Simulation summary

Task: estimate the hybrid DFT (HSE06) result for Ba7Al4Ge9 (Fmm2) (r²SCAN geometry, c < a < b setting).
Answer: average carrier speed at the Fermi level 3.33 ×10⁵ m/s

Task: estimate the ωB97M-V/SMD//B3LYP-D4 result for the intermediate in the aqueous oxidation of the Si-P bond of SiH2(OH)-PH2 (a cluster model of phosphorus-doped silicon) by HO2⁻ (3 further explicit waters, etchant at 1 mol/L, multistep oxidation; at this point: adduct).
Answer: Wiberg bond index of the Si–P bond to the leaving group 0.71, partial charge on the central Si from IAO population analysis 1.11 e and IAO atomic charge on the departing P atom -0.36 e

Q: What does DD-RSH-CAM give for a zinc interstitial in A-type lanthanum sesquioxide (remark: a lower state may be missing; a charge may not be stable; a further charge may be stable; this method missed its lab check)?
A: The lowest thermodynamically stable charge state is -4 e.

Task: estimate the DFT (r2SCAN) result for B on Ga's site in wurtzite GaN (P63mc) (in its lowest form at each charge) (remark: not checked against measurements).
Answer: Ω_rel for q = +1 with EF at the valence-band maximum -6.5 Å3, Ω_rel for q = +1 with EF at the conduction-band minimum -0.8 Å3, linear strain dependence of the formation energy under in-plane biaxial tension on (001), defect charge +1, Fermi level pinned at the valence band edge 200 meV/% and rate of change of formation energy with axial tensile strain, stress applied along [100] only, charge +1, electron chemical potential at the valence band maximum 68 meV/%

Q: What does r2SCAN ΔSCF on r2SCAN+rVV10 geometries give for a surface Hf atom (bonded to 6 O and H, and to C of the adsorbate; 0.8 Å below the adsorbate-free surface's top heavy atom) beside intact adsorbed GaEt3 on clean (-111) face of HfO2 in the monoclinic phase (adsorbate coverage of 0.76 per nm²) (remark: its lab check passed, but had no case like this; less sure for a transition metal in a compound)?
A: The Hf 4f7/2 chemical shift referenced to the substrate's own Hf 4f7/2 line is 0.05 eV, the initial-state contribution to the Hf 4f7/2 core-level shift relative to the substrate peak is 0.07 eV and the final-state component of the Hf 4f7/2 CLS (referenced to the substrate line) is -0.02 eV.

Task: estimate the r2SCAN-D4//ωB97X-D3(BJ) result for the gas-phase dissociative electron attachment e⁻ + SiH2FI → SiHFI + H⁻ (remark: not checked against measurements).
Answer: thermodynamic energy threshold E_thr at 0 K 2.99 eV

Q: What does transition-state theory with Eckart tunneling on r2SCAN-D4//ωB97X-D3(BJ) give for the gas-phase addition of H2 to RuOF4 to form RuH(OH)F4 (remark: not checked against measurements; spin-contaminated; needs a change of spin, so may be far slower; may be far slower at low pressure; a path in another spin may be far faster)?
A: The singlet-channel log₁₀[k∞(100 °C)/(cm³ molecule⁻¹ s⁻¹)] is -35.7, the singlet-channel log₁₀[k∞(200 °C)/(cm³ molecule⁻¹ s⁻¹)] is -30.9, the singlet-channel log₁₀[k∞(300 °C)/(cm³ molecule⁻¹ s⁻¹)] is -27.6 and the singlet-channel log₁₀[k∞(400 °C)/(cm³ molecule⁻¹ s⁻¹)] is -25.3.

Task: estimate the TASK result for interstitial O atom in the vicinity of the a-HfO2/a-InGaZn4O7 interface (3.1 Å into the amorphous InGaZn4O7 from interface 1, bonded to 1 Ga + 1 In + 2 Zn at charge 0, bonded to 1 Ga + 1 In + 2 Zn at charge -2) (remark: one site in one model; shallow levels aren't counted; includes a wider rearrangement of the stack).
Answer: stable charge state q at EF = EV (amorphous InGaZn4O7) 0.00 e and stable charge state at the CBM of amorphous InGaZn4O7 -2 e